DFT results

Formula, Symmetry, System, Functional, Volume [Å³/atom]
BaSrHf2O6, P4/mmm, -2% biaxial strain in the (100) plane, DFT-PBEsol, 13.6
AlZnRe2, "P4/mmm, tetragonal", -, SevenNet-l3i5 (machine-learned potential), 14.7
ordered In0.5Al0.5N, "P3m1, trigonal", (0001) in-plane biaxial strain of -2%, PBE+D3(BJ), 12.6
AlGa2PAs2, "I-4m2, tetragonal", -, DFT-PBEsol, 21.9